DFT results

the IrO2 (110) (P4_2/mnm)/In2Si2O7 (010) (C2/m) interface was studied in r2SCAN+rVV10 (remark: this method failed a lab check: work of separation), where its separation work equals 1.02 J/m².
Pm-3m CoGa(110) on R-3c Al2O3(01-12), fit 2 was studied in r2SCAN+rVV10 with HSE06 band edges (remark: this method failed a lab check: a barrier's change between two metals on one substrate), where its ΦBn equals 3.94 eV and its ΦBp equals 4.26 eV.
Fm-3m Xe(111) on P63/mmc CuAlO2(10-10) was studied in r2SCAN+rVV10 with HSE06 band edges, where its valence-band edge of Xe above that of CuAlO2 equals -1.97 eV and its conduction-band edge of Xe above that of CuAlO2 equals 1.50 eV.
the SrHfO3 (001) (Pnma)/BaTiO3 (110) (P4mm) interface, fit 2 was studied in r2SCAN+rVV10, where its separation work equals 3.07 J/m², its shortest film–substrate distance equals 1.96 Å and its interfacial dipole shift equals 0.166 eV.
Within r2SCAN+rVV10, R-3m Pt3Te4(0001) on Pnma LaYO3(110) is found to have a shortest film–substrate distance of 1.99 Å and an interfacial dipole shift of 1.72 eV.
the In0.375Ga0.625As0.0625Sb0.9375/InAlAs (50% In) heterojunction, coherently strained to (001)-oriented In0.85Ga0.15As was studied in HSE06 + SOC, where its conduction-band edge of In0.5Al0.5As above that of In0.375Ga0.625As0.0625Sb0.9375 equals -0.133 eV, its valence-band edge of In0.375Ga0.625As0.0625Sb0.9375 above that of In0.5Al0.5As equals 0.981 eV, its calculated bandgap of In0.375Ga0.625As0.0625Sb0.9375 equals 0.318 eV and its calculated bandgap of In0.5Al0.5As equals 1.17 eV.
Within HSE06 + SOC, the InGaSb (62.5% In)/In0.375Al0.625As0.5Sb0.5 heterojunction, coherently strained to (001)-oriented In0.25Al0.75Sb is found to have a conduction-band edge of In0.375Al0.625As0.5Sb0.5 above that of In0.625Ga0.375Sb of 0.312 eV, a valence-band edge of In0.625Ga0.375Sb above that of In0.375Al0.625As0.5Sb0.5 of 0.447 eV, a calculated bandgap of In0.625Ga0.375Sb of 0.177 eV and a calculated bandgap of In0.375Al0.625As0.5Sb0.5 of 0.937 eV.
the Co2FeAl (110) (Fm-3m)/Ba3As2O8 (01-12) (R-3m) contact was studied in r2SCAN+rVV10 with HSE06 band edges (remark: this method failed a lab check: a barrier's change between two metals on one substrate), where its ΦBn equals 1.88 eV and its ΦBp equals 4.39 eV.